Computed values

Compound; Space group; Method; Shear modulus [GPa]; Young's modulus [GPa]
Ru-Rh compound Ru5Rh; Cm; DFT-PBEsol; 199; 499
barium tungsten oxide (BaW2O6); C2/m; DFT-r2SCAN; 43; 114
Pr5As4Te; Immm; DFT-r2SCAN; 46; 113
HfGeTe4; Cmc21; r2SCAN+rVV10; 21; 50
vanadium carbide (V5C2); P-1; DFT-r2SCAN; 103; 270
zirconium gallium carbide (Zr3Ga3C5); P63/mmc; DFT-r2SCAN; 148; 353
W-Al compound W11Al4; P42/mnm; DFT-r2SCAN; 144; 365
Er6InGa2; Immm; DFT-r2SCAN; 42; 101
Zr-Au-Zn compound ZrAuZn4; P6/mmm; DFT-r2SCAN; 47; 123
Zr-Al compound Zr3Al2; P42/mnm; r2SCAN+rVV10; 70; 175
Ti-Mn-Co compound Ti5MnCo6; Cmmm; DFT-r2SCAN; 95; 238
Sr2La2CoFeO8; Amm2; DFT-r2SCAN; 82; 208
Sb2S3; R-3m; r2SCAN+D4; 21; 52
lanthanum nickel sulfide (La2NiS); Cmcm; r2SCAN+rVV10; 24; 64
magnesium manganese oxide (Mg6MnO8); Fm-3m; DFT-r2SCAN; 114; 274
lead cadmium oxide (PbCd6O8); Fm-3m; DFT-r2SCAN; 48; 127